{"compound": "In₂Au₄Ba₃", "space_group": "C2/m", "method": "GGA-PBEsol", "density of states within about 0.2 eV of the Fermi level [states/eV per atom]": 0.665}
{"compound": "Cu₃SbS₄", "space_group": "P-43m", "method": "TM", "density of states within about 0.2 eV of the Fermi level [states/eV per atom]": 0.243}
{"compound": "CuRu₃Y₂", "space_group": "R-3m", "method": "HSE", "density of states within about 0.2 eV of the Fermi level [states/eV per atom]": 0.509}
{"compound": "Ga₅PtRu₄", "space_group": "P4/mmm", "method": "r²SCAN", "density of states within about 0.2 eV of the Fermi level [states/eV per atom]": 0.649, "shear modulus (Hill average) [GPa]": 83.18, "Young's modulus (Hill average) [GPa]": 221.4, "elastic constant C11 [GPa]": 301.0, "elastic constant C12 [GPa]": 190.7, "elastic constant C13 [GPa]": 163.3}
{"compound": "SrCo2O3", "space_group": "Cmmm", "system": "+1.12% shear strain between [001] and [010]", "method": "GGA-PBEsol", "density of states within about 0.2 eV of the Fermi level [states/eV per atom]": 0.855, "spin polarisation near the Fermi level [%]": -73.78, "energy relative to the unstrained cell [meV/atom]": 0.122, "shear stress [GPa]": 0.275}
{"compound": "MoWCd₂N₄", "space_group": "P-6m2", "method": "revTPSS", "density of states within about 0.2 eV of the Fermi level [states/eV per atom]": 0.126}
{"compound": "Al₂Ni₂AgCu", "space_group": "Amm2", "method": "HISS", "density of states within about 0.2 eV of the Fermi level [states/eV per atom]": 0.306}
{"compound": "VFeCoRh", "space_group": "Pmmm", "method": "WC", "density of states within about 0.2 eV of the Fermi level [states/eV per atom]": 0.837, "mean Fermi velocity [10⁵ m/s]": 3.381, "spin polarisation near the Fermi level [%]": -10.27, "largest spin moment on one atom [μB]": 1.555}
{"compound": "Cu₃Li", "space_group": "Pm-3m", "system": "constrained to the AuCu₃ lattice", "method": "r²SCAN", "density of states within about 0.2 eV of the Fermi level [states/eV per atom]": 0.325, "shear modulus (Hill average) [GPa]": 26.25, "Young's modulus (Hill average) [GPa]": 67.71, "elastic constant C11 [GPa]": 71.75, "elastic constant C12 [GPa]": 44.69, "elastic constant C44 [GPa]": 40.81}
{"compound": "PtTiSi₂", "space_group": "Pmmm", "system": "-3% strain along [010], no Poisson relaxation", "method": "LDA", "density of states within about 0.2 eV of the Fermi level [states/eV per atom]": 0.539, "mean Fermi velocity [10⁵ m/s]": 4.765}
{"compound": "AlBa₂O₄", "space_group": "I4/mmm", "system": "constrained to the Ba₂InO₄ lattice", "method": "r²SCAN", "density of states within about 0.2 eV of the Fermi level [states/eV per atom]": 0.932}
{"compound": "ScHf₂N", "space_group": "P6₃/mmc", "system": "under biaxial strain of +3% in the (10-10) plane", "method": "mBEEF", "density of states within about 0.2 eV of the Fermi level [states/eV per atom]": 0.879}
{"compound": "V3Cr3Ge2", "space_group": "R32", "method": "GGA-PBEsol", "density of states within about 0.2 eV of the Fermi level [states/eV per atom]": 0.484}
{"compound": "CuAsSe", "space_group": "P2₁/m", "method": "HSE", "density of states within about 0.2 eV of the Fermi level [states/eV per atom]": 0.436}
{"compound": "WV₂Ti", "space_group": "Immm", "system": "under biaxial strain of -3% in the (100) plane", "method": "r²SCAN", "density of states within about 0.2 eV of the Fermi level [states/eV per atom]": 1.327, "mean Fermi velocity [10⁵ m/s]": 3.092, "energy relative to the unstrained cell [meV/atom]": 26.00, "mean in-plane stress, positive in tension [GPa]": -9.273}
{"compound": "CdPt₃Sr₂Sb₄", "space_group": "P-4m2", "method": "r2SCAN+SOC", "density of states within about 0.2 eV of the Fermi level [states/eV per atom]": 0.263}
{"compound": "Ga₄Cd₃NiCa₂", "space_group": "P-4m2", "system": "constrained to the Ca₂NiAu₃Ga₄ lattice", "method": "HSE", "remark": "doubtful", "density of states within about 0.2 eV of the Fermi level [states/eV per atom]": 0.412}
{"compound": "TaHf₂S₅Te", "space_group": "P3m1", "method": "optB86b-vdW", "density of states within about 0.2 eV of the Fermi level [states/eV per atom]": 0.365}
{"compound": "CuNpNO", "space_group": "P4/nmm", "method": "LDA", "density of states within about 0.2 eV of the Fermi level [states/eV per atom]": 1.526, "spin polarisation near the Fermi level [%]": 98.40, "largest spin moment on one atom [μB]": 3.101}
{"compound": "MoCo3", "space_group": "P4/mmm", "method": "GGA-PBEsol", "remark": "doubtful", "density of states within about 0.2 eV of the Fermi level [states/eV per atom]": 1.097}
{"compound": "Al₅Ag₃", "space_group": "Pmmm", "method": "GGA-PBEsol", "density of states within about 0.2 eV of the Fermi level [states/eV per atom]": 0.354}
{"compound": "MoGd₂O₂", "space_group": "I4/mmm", "method": "r²SCAN", "density of states within about 0.2 eV of the Fermi level [states/eV per atom]": 0.124, "spin polarisation near the Fermi level [%]": -47.32, "largest spin moment on one atom [μB]": 6.783}
{"compound": "ordered CdSe₀.₅Te₀.₅", "space_group": "P4/nmm", "method": "rev-vdW-DF2", "density of states within about 0.2 eV of the Fermi level [states/eV per atom]": 0.353}
{"compound": "BiHfMg₂O₆", "space_group": "R3", "system": "under biaxial strain of +1.2% in the (0001) plane", "method": "GGA-PBEsol", "density of states within about 0.2 eV of the Fermi level [states/eV per atom]": 0.484, "energy relative to the unstrained cell [meV/atom]": 2.877, "mean in-plane stress, positive in tension [GPa]": 3.416}